Simulation summary

MACE-MPA-0+D3(BJ) (machine-learned potential) predicts that neutral V_N (site 3 of 3) in Ga₅AlN₅As in P3, no. 143 (36-atom cell, from the pure elements) has an E_f of 2.44 eV. HSE06 gives neutral V_Si (site 2 of 2) in Sn₃Ge₃Si₂ in R3m, no. 160 (32-atom cell, from the pure elements) (remark: doubtful: it includes the strain energy of another functional's geometry) an E_f of 1.40 eV. LDA gives neutral V_Li (next to 3 As, 1 Li and 2 Na) in Cs₂NaLi₃As₂ in Pm, no. 6 (32-atom cell, from the pure elements) (remark: doubtful: it includes the strain energy of another functional's geometry) an E_f of 1.19 eV. r²SCAN predicts that neutral V_W (site 2 of 3) in HfW₃N₂ in P4mm, no. 99 (24-atom cell, from the pure elements) has an E_f of 2.58 eV. r²SCAN gives a neutral Te interstitial in trigonal Te in P3121 (27-atom cell, from the pure elements) (remark: doubtful: it includes the strain energy of another functional's geometry) an E_f of 3.00 eV. rMS-RPBEl predicts that neutral Se_Ag in SrYAgSe₃ in C2/m, no. 12 (36-atom cell, from the pure elements) (remark: doubtful: it includes the strain energy of another functional's geometry) has an E_f of 1.35 eV. BLYP predicts that neutral Nᵢ in Mg₂Ni₃Si Laves phase (24-atom cell, from the pure elements) (remark: doubtful: it includes the strain energy of another functional's geometry) has an E_f of 1.22 eV. PBEsol predicts that neutral V_Si (site 6 of 6) in SnSi₃C in R3m, no. 160 (40-atom cell, from the pure elements) has an E_f of -1.06 eV. LDA gives neutral V_La in LaBiO₃ in P2₁/c, no. 14 (40-atom cell, from the pure elements) (remark: doubtful: it includes the strain energy of another functional's geometry) an E_f of 9.36 eV. LDA gives neutral V_Pd in Cs₂PdH₄ in P4₂/mnm, no. 136 (28-atom cell, from the pure elements) (remark: doubtful: it includes the strain energy of another functional's geometry) an E_f of 2.26 eV. MACE-MPA-0 (machine-learned potential) gives neutral V_Zr (site 1 of 2) in Hf₃Zr₂CN₄ in R3m, no. 160 (30-atom cell, from the pure elements) an E_f of 2.53 eV. r²SCAN gives neutral Rb_Au in Rb₃K₂AuBi₂ in R3̄m, no. 166 (32-atom cell, from the pure elements) an E_f of 1.74 eV. PET-OMat-S+D3(BJ) (machine-learned potential) predicts that neutral V_Zn (site 1 of 5) in MgZn₅SSe₅ in Pm, no. 6 (24-atom cell, from the pure elements) has an E_f of 3.27 eV. PET-OMAD-S (machine-learned potential) gives a neutral K vacancy (16-fold site) in K8Na3Tl13 in R-3m (24-atom cell, from the pure elements) an E_f of 0.78 eV. PBEsol predicts that neutral V_Pt (8-fold site) in Hf₅Pt₃ in I4/mcm, no. 140 (32-atom cell, Hf-rich) has an E_f of 2.27 eV. PET-OMAD-S (machine-learned potential) gives a neutral Zr vacancy (site 2 of 5) in HfZr12Zn3 in P4/mmm (32-atom cell, from the pure elements) an E_f of 1.78 eV.